Simulation summary

compound  space group  method  remark  V/N [Å³/atom]
CuCrTe₂  Cm  DFT (PBEsol)  not the ground state  22.6
GeSc₂S₂Te₂  Imm2  DFT (PBEsol)  -  24.0
YSc₄N₅  R-3m  DFT (PBEsol)  -  11.8
BaAl2PbO6  R-3  SevenNet-0 (machine-learned potential)  -  15.3